DFT results

* low-cristobalite SiO2(101) surface with 4.9 F per 100 Å², etch step (*O)3SiF + COF2(g) → (*O)2SiF2 + *OCOF (COF2 breaking the Si-O back bond), 1.63 nm² cell: transition-state theory on HSE06-D3(BJ)//r2SCAN+rVV10 with a CCSD(T) cluster correction (remark: r2SCAN+rVV10 missed its lab check on barriers) log10 of the rate of crossing the barrier in s⁻¹ (from the gas at 1 Torr, per free site, 25 °C) -33.2, log10 of the rate of crossing the barrier in s⁻¹ (from the gas at 1 Torr, per free site, 250 °C) -18.6, log10 of the rate of crossing the barrier in s⁻¹ (from the gas at 1 Torr, per free site, 600 °C) -10.7, log10 of the rate constant of crossing the barrier in s⁻¹ (from the adsorbed state, 25 °C) -26.3, log10 of the rate constant of crossing the barrier in s⁻¹ (from the adsorbed state, 250 °C) -10.5, log10 of the rate constant of crossing the barrier in s⁻¹ (from the adsorbed state, 600 °C) -2.0
* chlorine-terminated Si(001)-2×1 surface, in-plane strain +3.0% (positive = tensile), reaction GeH4(g) + Cl* → H* + GeH3Cl(g) (exchange with a surface group; the two bonds swap partners) at a surface Si atom, 2.51 nm² cell: transition-state theory on ωB97M-V//r2SCAN+rVV10 (remark: not checked against measurements) log10 of the rate of crossing the barrier in s⁻¹ (from the gas at 1 Torr, per free site, 400 °C) -7.6, log10 of the rate of crossing the barrier in s⁻¹ (from the gas at 1 Torr, per free site, 600 °C) -5.0, log10 of the rate of crossing the barrier in s⁻¹ (from the gas at 1 Torr, per free site, 800 °C) -3.4, log10 of the rate of crossing the barrier in s⁻¹ (from the gas at 1 Torr, per free site, 1000 °C) -2.3